Simulation summary

Formula; Space group; System; Functional; Remark; Magnetic moment per atom [μ_B/atom]
MnV₂O₆; C2/m; -; LDA; -; 0.56
WReS₄; P6̄m2; -; LDA; -; 0.00
PdFe₂; Immm; -; WC; -; 1.96
MgFeO₂; Pmmm; -; PBE; -; 0.00
CuFeOSe; P3m1; -; HSE03; not the ground state; 1.17
Sb₂TaOsO₈; I4̄; -; PBE; -; 0.06
VNbO4; P-421m; -1.6% biaxial strain in the (110) plane; PBEsol; -; 0.33
FeTaSe₄; Cmmm; -; vdW-DF; not the ground state; 0.31
Fe₆CoPt; P4/mmm; under biaxial strain of -0.8% in the (100) plane; PBEsol; -; 2.25
Ir₅Rh₅Ni₂B₃; Pmma; -; PBE; -; 0.00
NbTiV₂O₈; Pm; -; r²SCAN; -; 0.25
Cu₂FeTiSe₄; I4̄2m; -; r²SCAN; -; 0.00
V₃MoO₆; R3; +2.4% (0001) biaxial strain, out-of-plane dimension fixed; r²SCAN; doubtful: the cells may be in different spin or electronic states, so their differences needn't come from the stated change; 0.61
H₄NiO₂BrCl; Cm; -; HSE06; -; 0.22
Sr2VSnS6; P-3m1; at 4.5 GPa; PBE; -; 0.10
Na₃FeO₄; Pmn2₁; under biaxial strain of -0.8% in the (001) plane; mBJ; -; 0.38